Nb₄N₅ [I4/m, no. 87], uniaxially strained by -0.75% along [100] by HSEsol -> calculated band-gap energy 0.00 eV
NbGe2 [I4/mmm], on the lattice of WGe2 by r2SCAN meta-GGA (remark: without LO-TO splitting) -> highest phonon wavenumber at q = 0 (without LO–TO splitting) 252 cm⁻¹
RbLiMgS₂ [I4̄m2, no. 119] by r2SCAN meta-GGA -> average κL at 300 K 2.554 W/m-K, phonon thermal conductivity perpendicular to the c-axis at 300 K 3.346 W/m-K, c-axis component of the lattice thermal conductivity tensor at 300 K 0.970 W/m-K, direction-averaged lattice contribution to the thermal conductivity at 300 K with every element isotopically pure 2.632 W/m-K
Cu5Ga [Cmmm], -1% biaxial strain in the (001) plane by r2SCAN meta-GGA (remark: without LO-TO splitting) -> highest phonon wavenumber at q = 0 (without LO–TO splitting) 238 cm⁻¹
MgSn [Pm3̄m, no. 221], same cell size and shape as InSn by r2SCAN+SOC -> density of electronic states g(E) within roughly 0.2 eV on either side of the Fermi level 0.494 states/eV per atom
BaPdNiAl [R3m, no. 160] by DFT (PBEsol) (remark: doubtful) -> intraband plasma frequency ωp (E ∥ c) 2.541 eV
Hf₂PtH₂ [I4/mmm, no. 139] by r2SCAN+SOC -> heat of formation -0.73 eV/atom
HfV₂C₃ [P3̄m1, no. 164] by BEEF-vdW -> density of electronic states g(E) within roughly 0.2 eV on either side of the Fermi level 0.401 states/eV per atom
AgMnO₂ [C2/m, no. 12], +2% equibiaxial strain in (100), other strain components zero by r2SCAN meta-GGA (remark: not the ground state; without LO-TO splitting) -> highest phonon wavenumber at q = 0 (without LO–TO splitting) 606 cm⁻¹
Zr6C2N [P-31m] by LDA (VWN) -> density of electronic states g(E) within roughly 0.2 eV on either side of the Fermi level 0.954 states/eV per atom
Cs3RbPd2Te4 [C2] by optB88-vdW -> reciprocal of the direction-averaged inverse hole effective mass 0.816 m₀
B₄P₂AsSb [P4̄m2, no. 115] by DFT (PBEsol) -> average electron effective mass 0.30 m₀